According to rev-vdW-DF2//r2SCAN+rVV10, HfI4 adsorbed on a full inhibitor layer of butylphosphonic acid (bound by BuPO3H2 + OH* → PC4H10O3* + H2O; 3.4 per nm²) on a-SiO₂ (4.1 OH/nm²) (1.45 nm² cell) (remark: not checked against measurements; one patch of a glass that a learned potential made; the slab has a lower form) has an adsorption energy for molecular (undissociated) adsorption, negative if favourable of -1.22 eV.